First-principles data

Formula  Case  Theory  Remark  ε(+2/+1) − E_VBM, 4H-SiC [eV]  (+2/+1) level below E_C of 4H-SiC [eV]  ε(+2/+1) − E_VBM, a-SiO2 [eV]  CTL (+2/+1) depth below the a-SiO2 CBM [eV]  ε(+1/0) − E_VBM, 4H-SiC [eV]  (+1/0) level below E_C of 4H-SiC [eV]
interstitial C near the interface of SiO2 on 4H-SiC(1-100)  0.9 Å into the 4H-SiC from interface 1, bonded to 3 C at charge +2, bonded to 3 C + 1 Si at charge -2  HSE06  one site in one model; includes a wider rearrangement of the stack; the defect moves or rebonds away from this site; this method missed its lab check  0.54  2.59  2.69  4.78  1.58  1.55